| Formula | Space group | System | Theory | Density of states within about 0.2 eV of the Fermi level [states/eV per atom] |
|---|---|---|---|---|
| GaAl₃N₃As | P3m1 | - | PBEsol | 0.140 |
| Ta6Nb | R-3 | - | vdW-DF | 1.388 |
| intermetallic ZrAu₂Al₂ | P4/nmm | - | v2-sregTM | 0.450 |
| intermetallic Ta₁₀Nb | C2/m | (0 0 1) facet, 21.3 Å film | SG4 | 1.248 |